DFT results

formula, symmetry, case, theory, remark, result
FeAl, Pm-3m, "W substituting for Al, 1 in 16", PBEsol, -, density of states within about 0.4 eV of the Fermi energy 1.066 states/eV per atom; spin polarisation in the vicinity of the Fermi level -48.10 %; maximum site-projected spin moment 0.838 μ_B
MgInCl₃ (magnesium indium chloride), "Pm3̄m, #221", "neutral magnesium-on-indium antisite (Mg_{In}), 40-atom cell, from the pure elements", HSE06, doubtful: it includes the strain energy of another functional's geometry, E_form 0.85 eV